First-principles data

YHf2N3 (P-3m1), dilute Mn solute by DFT (PBEsol) -> solution energy of Mn on the Hf site 1.12 eV, heat of solution of manganese on the hafnium sublattice at the solubility limit 1.12 eV, volume change per Mn atom substituting for Hf -1.0 Å3
ZnNiO2 (R-3m) by r2SCAN+U -> shear modulus 85 GPa, modulus of elasticity in tension 225 GPa
ErPd3Zn2 (P63/mmc), (20-23) surface by r2SCAN meta-GGA -> surface energy per unit area 1.45 J/m²
BaSrZrNbO$_{6}$ (P4mm) by DFT (PBEsol) -> bulk modulus B 173 GPa